First-principles data

crystal  space group  case  method  PBEsol rms displacement of Ru along one axis at 298 K [Å]
ruthenium osmium boride RuOsB2  No. 44  element: Ru  PBEsol, harmonic  0.043